Simulation summary

With DFT-HSE06, we obtain for As2 Se1 Te2 (P2₁/c) a theoretical smallest direct gap of 1.53 eV.

Calculations on Ba3 Se8 V2 (I4̄3d) with DFT-HSE06 yield a theoretical smallest direct gap of 2.06 eV.

With DFT-HSE06, we obtain for Ba1 Cd2 S1 Se4 Zn2 (P4̄m2) a theoretical smallest direct gap of 2.32 eV.

With HSEsol, we obtain for Ag1 Au1 I2 (C2/c) a theoretical smallest direct gap of 3.09 eV, a theoretical SOC-corrected band gap of 2.59 eV, a density of 7.11 g cm⁻³ and an energy above the convex hull of competing phases of 47 meV/atom.